DFT results

At the r2SCAN level, the (111) facet of Tm3Au3Sb4 in I-43d, no. 220 (remark: may be polar) shows an E_surf of 1.0 J m-2.

At the r²SCAN+rVV10 level, Sc2SbS in Pnma, no. 62 shows a rigidity modulus of 54 GPa and a Young's modulus (Y) of 133 GPa.

According to r2SCAN, the (118) facet of MgPt7Ge2 in I4/mmm, no. 139 has a work function φ of 5.1 eV.

At the HSE06 level, Ag2P3 in C2/m, no. 12 shows a calculated E_gap of 1.0 eV.

According to r2SCAN, Pt2InTe3 in P-3m1, no. 164 has a V/N of 26 Å3/atom.

At the r2SCAN level, the (-111) facet of Ni7PtSi8 in P-1, no. 2 (no spin) shows a work function φ of 4.7 eV.

According to AMSET without the carriers' screening of phonons (r²SCAN's bands fitted to HSE06's, with spin-orbit coupling), RbMg4P3 in R-3m has a relative contribution of polar optical phonons to electron scattering in the pure crystal at 900 K of 90 %, an n-type power factor anisotropy at 900 K (AMSET, best-axis peak over worst-axis value at the same doping) of 52.0, a peak n-type thermoelectric power factor S²σ at 900 K along the most favorable axis, from AMSET of 21.3 μW/(cm K²), an electrical conductivity at an electron concentration of 10¹⁹ cm⁻³ and 900 K (AMSET) of 17 S/cm and an electron drift mobility μ computed using AMSET at a carrier density of 10¹⁹ cm⁻³ and 900 K of 11 cm²/(V s).

At the r²SCAN+rVV10 level, La2Zn2O5 in Pnma shows a net magnetization of 0.0 μB per atom.

At the r2SCAN level, PbSnTeO6 in P-31c shows a formation energy per atom of -1.4 eV atom⁻¹.

At the r2SCAN level, MgTa2N4 in Cmcm, no. 63 shows an incompressibility of 218 GPa.

At the r²SCAN+rVV10 level, GaAlN2 in P3m1 shows a rigidity modulus of 122 GPa and a Young's modulus (Y) of 306 GPa.

At the r2SCAN level, the (100) surface of MgZnO2 in Pna21 shows an E_surf of 1.3 J m-2.